Simulation summary

Formula & Case & Theory & Remark & Quadrupole coupling C_Q of ⁶⁷Zn [MHz] & Field-gradient asymmetry η \\
\hline
a-InGaZnO4 (low density, 5.53 g/cc) & Zn atom (bonded to 4 O; 3.56 Å from the defect) at an O vacancy holding two H (charge +2; as one H on metal and a hydroxyl; the missing O was bonded to 1 In, 1 Ga and 1 Zn; nearest metals Zn at 1.9 Å, In at 2.1 Å, Ga at 2.7 Å, Zn at 3.4 Å and Zn at 3.4 Å) & r2SCAN meta-GGA & such values missed their lab check; a learned potential made the glass & 28.5 & 0.46 \\